wurtzite ZnS containing 8.33 at.% cadmium relative to total cations (fully relaxed, single Zn44Cd4S48 SQS, single domain) was studied in r2SCAN+rVV10, where its clamped-ion piezoelectric coefficient e33 equals -0.72 C/m², its e33^int equals 0.96 C/m² and its C33 (clamped-ion) equals 182 GPa. Within r2SCAN+rVV10, nitrogen-doped polar orthorhombic Hf0.5Zr0.5O2 (space group Pca2_1), N on 3.12% of anion sites, compensating V_O on 1.56% of O sites (single-domain (111) epitaxial film at 0% in-plane biaxial strain, single Hf16Zr16O61N2 SQS, 1 ∥ long axis, 3 ∥ polarization defined relative to the fluorite phase) is found to have a clamped-ion piezoelectric coefficient e33 of 0.61 C/m², an e33^int of -1.78 C/m² and a C33 (clamped-ion) of 439 GPa. polar orthorhombic (Pca21) ZrO2 with Sr on 3.12% of the cation sites, compensating vacancies on 1.56% of the O sites and uncompensated vacancies on 3.12% of the O sites (stress-free, one quasi-random Zr31SrO61 cell, single domain, axis 1 the long one and 3 along the polarization as counted from fluorite) was studied in r2SCAN+rVV10, where its clamped-ion piezoelectric coefficient e33 equals 0.59 C/m², its e33^int equals -2.48 C/m² and its C33 (clamped-ion) equals 401 GPa. polar orthorhombic (Pca21) Hf0.5Zr0.5O2 with Li on 6.25% of the cation sites and compensating vacancies on 4.69% of the O sites (stress-free, one quasi-random Hf15Zr15Li2O61 cell, single domain, axis 1 the long one and 3 along the polarization as counted from fluorite) was studied in r2SCAN+rVV10 (remark: the polar phase is strongly distorted; functionals disagree widely), where its clamped-ion piezoelectric coefficient e33 equals 0.45 C/m² and its e33^int equals 0.32 C/m². wurtzite ZnO containing 25 at.% calcium relative to total cations ((0001) film, +2% biaxial strain, one Zn36Ca12O48 SQS, single-domain) was studied in r2SCAN+rVV10, where its clamped-ion piezoelectric coefficient e33 equals -0.46 C/m², its e33^int equals 2.41 C/m² and its C33 (clamped-ion) equals 233 GPa. polar orthorhombic (Pca21) Hf0.5Zr0.5O2 with Ba on 6.25% of the cation sites and compensating vacancies on 3.12% of the O sites ((111) film at 0% biaxial strain, one quasi-random Hf15Zr15Ba2O62 cell, single domain, axis 1 the long one and 3 along the polarization as counted from fluorite) was studied in r2SCAN+rVV10, where its clamped-ion piezoelectric coefficient e33 equals 0.55 C/m², its e33^int equals -2.15 C/m² and its C33 (clamped-ion) equals 406 GPa. Within r2SCAN+rVV10, HfO2:N,H in the polar Pca21 orthorhombic phase, 3.12% N and 3.12% H anion-site substitution (σ = 0, Hf32O60N2H2 simulation cell, monodomain, direction 1 = longest axis, direction 3 = +P defined from the fluorite structure) is found to have a clamped-ion piezoelectric coefficient e33 of 0.59 C/m², an e33^int of -1.67 C/m² and a C33 (clamped-ion) of 453 GPa.